First-principles data

## SrB₂Br₈ [C2/c, No. 15]
r2SCAN+rVV10 results
density of states effective mass for electrons: 2.2 m_e
conduction band effective density of states Nc at 300 K: 8.4e+19 cm^-3
spacing of the two lowest CBs: 0.03 eV
mh: 12 m_e
DOS effective mass m*_DOS (holes): 16 m_e
Nv at 300 K: 1.5e+21 cm^-3

## ZnBeF₄ [I4̄, No. 82]
r2SCAN shifted to the HSE06 gap results
refractive index extrapolated to infinite wavelength: 1.30
optical dielectric constant: 1.69
index of refraction at 589 nm: 1.31
birefringence Δn at long wavelengths: 0.004
birefringence at 589 nm: 0.004
Vd: 100

## Hf₃MnAl₃Si₂ [P6̄2m, No. 189]
DFT-r2SCAN results
slope of ln(magnetic moment) vs. ln(volume): 4.39
bulk modulus of elasticity: 135 GPa

## Pd₄CuInP [P4/mmm, No. 123]
DFT-r2SCAN results
dNN(Pd–P): 2.43 Å
dNN(Cu–In): 2.80 Å

## K₂Pa₂S₅ [Cmce, No. 64]
r2SCAN+rVV10 shifted to the HSE06 gap results
calculated absorption onset relative to the band gap: 0.03 eV
photon energy hν at the 10 per micron onset of direct absorption: 0.80 eV
direct optical absorption coefficient α at λ = 589 nm: 5.2 per μm
photovoltaic efficiency limit of a 0.5 μm film from direct optical transitions: 23.9 %

## perovskite TmVO₃
r2SCAN+U results
G: 90.8 GPa
modulus of elasticity: 238 GPa
Poisson's ratio (μ): 0.31
ρ: 8.17 g/cm3
bulk modulus of elasticity: 205 GPa
universal anisotropy index (5G_V/GR + KV/KR − 6): 0.18

## La₄RuIr₂ [C2/m, No. 12]
DFT-r2SCAN results
mean Bader charge on lanthanum atoms: 1.19 e
mean Bader charge on ruthenium atoms: -1.41 e
mean Bader charge on iridium atoms: -1.67 e

## HfNbTe₄ [P3̄m1, No. 164]
r2SCAN+rVV10 results
optical dielectric constant (real part, 633 nm): 0.59
imaginary part of the relative permittivity at 633 nm: 7.1